SrY₂F₈ (space group C2/m, No. 12) by r2SCAN -> mean distance from Y to its 8 nearest neighbours 2.266 Å
BaSrGa₄O₈ (space group F4̄3m, No. 216) by r2SCAN -> hole mass (harmonic mean over directions) 2.193 m_e, highest zone-centre vibration of the computed cell 730.9 cm⁻¹
CoNi₃ (space group I4/mmm, No. 139) by r2SCAN -> volume 11 Å³ per atom
Ca3CuAl3Ge2 (space group P-62m) by PBEsol -> formation energy -0.5 eV per atom
Ta₂Nb₃Ge (space group R3̄m, No. 166) by HSE06 -> computed band gap 0.0 eV
chalcopyrite CuBS₂, (110) in-plane biaxial strain of +3%, no out-of-plane cell relaxation by r2SCAN -> static dielectric constant 10
Pt₂Cu₅Ni (space group I4/mmm, No. 139), biaxially strained by -1% in the (100) plane by r2SCAN -> energy relative to the unstrained cell 2.382 meV/atom, mean in-plane stress, positive in tension -3.100 GPa
Na₂HgSnSe₂S₂ (space group C2, No. 5) by SevenNet-0 (machine-learned potential) -> volume 30 Å³ per atom
AlGe (space group P1̄, No. 2) by optB86b-vdW (remark: doubtful: it includes the strain energy of another functional's geometry) -> formation energy 0.0 eV per atom
AgCuAl₂O₄ (space group P6̄m2, No. 187) by TASK -> computed smallest direct gap 2.525 eV
Na₂SnZrS₄ (space group P2/m, No. 10) by AM05 -> formation energy -1.1 eV per atom
Co₃Ni (space group Pm3̄m, No. 221) by MEAM (force field) -> volume 11 Å³ per atom
CsTlO₂ (space group R3̄m, No. 166), biaxially strained by -0.75% in the (0001) plane by r2SCAN (remark: without LO-TO splitting) -> highest zone-center phonon frequency 418 cm⁻¹
AlBAs₂ (space group P4̄m2, No. 115), biaxially strained by +0.5% in the (001) plane by HSE06 -> computed band gap 1.4 eV
Cd₂HgS₃ (space group P6₃mc, No. 186) by r2SCAN -> lowest optical phonon at the zone centre (negative if imaginary) 18.99 cm⁻¹
TaNbAgCl₁₂ (space group P1, No. 1) by rVV10 -> formation energy -1.3 eV per atom
YRhH₆ (space group R3̄m, No. 166) by HSE06 -> computed band gap 1.9 eV
Zr₃ScFe₂Pd₂ (space group I4mm, No. 107) by r2SCAN -> density 7.672 g/cm³, mean distance to the nearest neighbour 2.788 Å, lattice constant a 4.617 Å, lattice constant c 13.06 Å, mean distance from Zr to its 13 nearest neighbours 2.981 Å, mean distance from Sc to its 13 nearest neighbours 2.986 Å
BaCaCu₄Si₄ (space group Cmmm, No. 65) by PBEsol -> bulk modulus 93 GPa
Ga₂AlB₂N₅ (space group Imm2, No. 44) by MS-PBEl (remark: doubtful) -> hole mass (harmonic mean over directions) 0.790 m_e
Cu3Au-type Pt₃Cd, fixed Pt₃In cell by MACE-MPA-0 (machine-learned potential) (remark: without LO-TO splitting) -> highest zone-center phonon frequency 165 cm⁻¹
ZrTi₂CdIn₂ (space group I4/mmm, No. 139) by r2SCAN+SOC -> density of states within about 0.4 eV of the Fermi level 0.823 states/eV per atom
La2Ir2Ni (space group Immm), +3% biaxial strain in the (001) plane by PBEsol -> density of states within about 0.2 eV of the Fermi level 0.509 states/eV per atom, energy relative to the unstrained cell 24.99 meV/atom, mean in-plane stress, positive in tension 6.298 GPa
Ca₂Co₃Au (space group R3̄m, No. 166), biaxially strained by +2% in the (101̄0) plane by PBEsol+DMFT -> largest lasting moment of a d shell in the paramagnet 1.048 μB, largest instantaneous moment of a d shell 1.624 μB, mass enhancement of the quasiparticles 3.758